Computed values

compound; space group; case; method; remark; result; experimental value
Ni2AuZn; P4/mmm; at 7.5 GPa; r²SCAN; -; "DOS within ~0.2 eV of E_F 0.734 states/eV per atom; mean magnitude of the group velocity on the Fermi surface 3.220 10⁵ m/s; spin polarization near E_F -68.63 %; largest single-site spin moment (m_max) 0.369 μB"; -
monoclinic Ge₃Si₄C₃; Cm, No. 8; +0.5% (100) biaxial strain; GGA-PBEsol; -; "DOS within ~0.2 eV of E_F 0.110 states/eV per atom; strain energy 0.266 meV/atom; average in-plane stress (σ_xx + σ_yy)/2 (tensile > 0) 0.685 GPa"; -
monoclinic Nb₂TaV₂Al; C2/m, No. 12; -; r²SCAN; -; DOS within ~0.2 eV of E_F 0.919 states/eV per atom; -
tetragonal HfZrIr₂Co₂In₂; P-4m2, No. 115; -1.6% (001) biaxial strain; HSE; -; "DOS within ~0.2 eV of E_F 0.249 states/eV per atom; spin polarization near E_F 86.38 %; largest single-site spin moment (m_max) 1.620 μB"; -
Sc3In; Pm-3m; -; GGA-PBEsol; -; "DOS within ~0.2 eV of E_F 1.841 states/eV per atom; mean magnitude of the group velocity on the Fermi surface 1.762 10⁵ m/s; G_H 35.82 GPa; VRH Young's modulus 91.09 GPa; elastic constant C11 101.5 GPa; elastic constant C12 48.84 GPa"; -
hexagonal SrMgAl₄; P6/mmm, No. 191; -; r²SCAN; -; "DOS within ~0.2 eV of E_F 0.469 states/eV per atom; G_H 27.68 GPa; VRH Young's modulus 69.58 GPa; Poisson's ratio (Voigt–Reuss–Hill average) 0.257; speed of sound (longitudinal, polycrystalline) 5.579 km s⁻¹; v_t (polycrystal) 3.191 km s⁻¹"; -
tetragonal InGa₂; I4/mmm, No. 139; uniaxial strain ∥ [100]: +3%, transverse dimensions constant; HSE; doubtful: the k-mesh, or the interpolation on it, may be too coarse; "DOS within ~0.2 eV of E_F 0.322 states/eV per atom; mean magnitude of the group velocity on the Fermi surface 12.88 10⁵ m/s"; -
tetragonal Li₈Cu; I4/mmm, No. 139; -2% (100) biaxial strain; r²SCAN; -; DOS within ~0.2 eV of E_F 0.406 states/eV per atom; -
tetragonal Pt₅Li₄; I4/mmm, No. 139; -; LDA; -; DOS within ~0.2 eV of E_F 0.591 states/eV per atom; -
CrHfCN; R3m; -; rSCAN; not the ground state; "DOS within ~0.2 eV of E_F 0.280 states/eV per atom; mean magnitude of the group velocity on the Fermi surface 4.019 10⁵ m/s; spin polarization near E_F 57.73 %; largest single-site spin moment (m_max) 2.656 μB"; -
cubic Mn₃Ga; Fm-3m, No. 225; +3% biaxial strain parallel to (111), zero out-of-plane strain; r²SCAN; -; "DOS within ~0.2 eV of E_F 0.551 states/eV per atom; mean magnitude of the group velocity on the Fermi surface 4.293 10⁵ m/s; spin polarization near E_F -5.98 %; largest single-site spin moment (m_max) 3.785 μB"; unstrained Mn3Ga (D0_22, I4/mmm): ordered moment = 3.29 μB (for Mn, 2b site, total magnitude, tilted 21 deg from c-axis, neutron diffraction)
Rh5TlAl4; P4/mmm; +1.2% shear strain between [100] and [001]; HSE03; -; "DOS within ~0.2 eV of E_F 0.224 states/eV per atom; strain energy 0.318 meV/atom; tangential stress 0.612 GPa"; -